Calculated properties

| Compound | Space group | Theory | Result |
|---|---|---|---|
| MgCdZn2S4 | I-42m | DD-RSH-CAM with spin-orbit coupling | calculated band gap 3.93 eV |
| Ag$_{2}$InGaSe$_{4}$ | I$\bar{4}$ | AMSET without the carriers' screening of phonons (r²SCAN's bands fitted to HSE06's, with spin-orbit coupling) | μ$_{n}$ at 600 K from AMSET 237 cm²/Vs; peak n-type thermoelectric power factor S²σ at 600 K from AMSET 5.2 μW/(cm K²); Seebeck coefficient calculated with AMSET at 600 K and an electron concentration of 10¹⁹ cm⁻³ -140 μV K⁻¹; peak n-type ZT at 600 K with an assumed lattice thermal conductivity 0.25; electron drift mobility along the second-best axis at T = 600 K from AMSET 225 cm²/Vs; intrinsic electron–polar-phonon scattering rate at 600 K 53.2 per ps |
| ordered Hf$_{0.5}$Zr$_{2.5}$Si$_{2}$ | Amm2 | DFT (r2SCAN) | formation energy per atom -0.91 eV per atom |
| Mn$_{4}$FeGe | Cmmm | DFT (r2SCAN) | net spin moment 0.00 μB per atom |